Computed values

AlW4Ta5 (space group P4/mmm, no. 123) was studied in PBEsol, where its ΔEf equals -0.1 eV per atom.

IrRhSrGe2 (space group I-4m2, no. 119) (+1% isotropic strain within the (110) plane) was studied in PBEsol+DMFT, where its largest screened d-shell local moment in the paramagnetic phase equals 0.022 Bohr magnetons, its largest equal-time local magnetic moment of any d shell equals 1.155 Bohr magnetons and its quasiparticle mass enhancement equals 1.024.